A Ga atom (bonded to 5 O; 3.92 Å from the defect) at an O vacancy (charge +2; the missing O was bonded to 2 In and 1 Ga; nearest metals In at 2.3 Å, Ga at 2.9 Å, In at 3.0 Å, Ga at 3.7 Å and Ga at 3.8 Å) in InGaZnO4 (amorphous) was studied in r²SCAN (remark: not checked against measurements; a learned potential made the glass; without the cell's charged background, about 0.2 eV higher per unit of positive charge; with the core hole its sign may differ), where its ΔEB(Ga 1s, initial state) with respect to the pristine-film Ga average equals 0.01 eV and its initial-state Ga 1s core-level shift (CLS) from the same atom's binding energy in the pristine structure equals -0.04 eV.